Simulation summary

GaPtRh2Sc4 [R-3m] by DFT (r2SCAN) → bulk elastic modulus 131 GPa
UTeO6 [P21/c] by DFT (r2SCAN) → bulk-to-shear modulus ratio 0.74, longitudinal wave velocity 4.36 km s⁻¹, shear wave velocity 3.02 km s⁻¹, Debye-averaged speed of sound 3.29 km s⁻¹, Debye temperature θ_D 399 K, theoretical minimum κ_L 0.96 W/m-K
YSmNa2Te4 [P2/m] by r²SCAN+rVV10 → E_f -1.58 eV atom⁻¹
potassium silver carbonate [Ibca] by r²SCAN shifted to the HSE06 gap → static refractive index n(0) 1.81, electronic part of the relative permittivity (ε_el) 3.28, n at 589 nm 1.85, Δn (long-wavelength limit) 0.070, birefringence value (Δn) at λ = 589 nm 0.069, Abbe value 25
NaH2F3 [Pnma] by r²SCAN shifted to the HSE06 gap → refractive index n_a at 589 nm 1.31, index of refraction along b at a wavelength of 589 nm 1.26, index of refraction for c-polarized light (589 nm) 1.31
Sc2Mg2InGa [P-6m2] by DFT (r2SCAN) → magnetic moment 0.03 μ_B/atom
CaNiCuZn [R3m] by DFT (r2SCAN) → E_f -0.18 eV atom⁻¹
AlSnS2 [R-3m] by DFT (r2SCAN) → real relative permittivity (n² − k²) at 633 nm 0.82, ε″(633 nm) 8.2